crystal	system	functional	theoretical bandgap energy [eV]	experiment
A15 Ti3Ir	+0.75% [110] uniaxial strain	r²SCAN-L	0.00	unstrained Ti3Ir (A15, Pm-3n): band gap = 0 eV (a metal, no gap)